Calculated properties

Q: What does r2SCAN give for Ti2VGa (Fm-3m, cubic)?
A: The net magnetic moment μ is 0.41 μB/atom.

Q: What does r2SCAN give for ScIn5O4 (R-3m, rhombohedral)?
A: The net magnetic moment μ is 0.00 μB/atom.

Q: What does r2SCAN give for Ba2La2NbAs5 (P-1, triclinic)?
A: The net magnetic moment μ is 0.00 μB/atom.

Task: estimate the r2SCAN result for CsLi3Ge4 (P-43m).
Answer: net magnetic moment μ 0.00 μB/atom

Q: What does r²SCAN+rVV10 give for BiGeSe4 (C2/c, monoclinic)?
A: The net magnetic moment μ is 0.00 μB/atom.

Q: What does r2SCAN give for Cu2AgIn3 (Cmmm, orthorhombic)?
A: The net magnetic moment μ is 0.00 μB/atom.

Task: estimate the r²SCAN+U result for Zn3FeO4 (Cm).
Answer: net magnetic moment μ 0.00 μB/atom

Q: What does r²SCAN+U give for CoSc2ZrO6 (I4/mmm, tetragonal)?
A: The net magnetic moment μ is 0.00 μB/atom.